LaNiBi (P6_3/mmc) was studied in PET-OMat-S (machine-learned potential) (remark: without LO-TO splitting), where its top zone-centre optical mode equals 180 cm^-1.